First-principles data

amorphous Ga-Zn oxide (Ga:Zn = 5:1), Ga atom (bonded to 4 O; 2.48 Å from the defect) at an O vacancy (charge +2; the missing O was bonded to 3 Ga and 1 Zn; nearest metals Zn at 2.3 Å, Ga at 2.4 Å, Ga at 2.5 Å, Ga at 2.6 Å and Ga at 3.2 Å) | LAK on r2SCAN geometries (remark: such values missed their lab check; a learned potential made the glass; includes a lasting rearrangement of the glass) | quadrupole coupling C_Q of ⁷¹Ga -17.1 MHz